First-principles data

* α-quartz SiO2 (P3_221, No. 154), platinum replacing silicon (PtSi), total magnetization (μB): 1 for q = -1, 0 for q = -2, metastable minimum for q = -2: r²SCAN ΔQ (-1/-2) 2.94 amu^½ Å, maximum atomic displacement between charge states -1 and -2 0.29 Å